compound & space group & case & functional & result \\
\hline
Mg5Si3 & I4/mcm & silver substitutional on magnesium (AgMg) (5-fold site), 1 in 40 & HISS & density of states within about 0.4 eV of the Fermi energy 0.263 states/eV per atom \\
Ti2WMn3 & P4/mmm & neutral tungsten antisite on the manganese site (WMn) (8-fold site), 24-atom cell & PBEsol & density of states within about 0.4 eV of the Fermi energy 0.692 states/eV per atom; spin polarization near the Fermi level -4.52 %; total magnetic moment per cell 0.857 Bohr magnetons; largest on-site spin moment 0.268 Bohr magnetons \\
Sc3InO2 & Pmmn & neutral interstitial scandium (Sc(i)), 24-atom cell & r²SCAN & density of states within about 0.4 eV of the Fermi energy 0.548 states/eV per atom \\
EuFe2P2 & I4/mmm & (101) facet, 3.5 Å film & HSEsol & net magnetic moment μ 2.51 μB per atom \\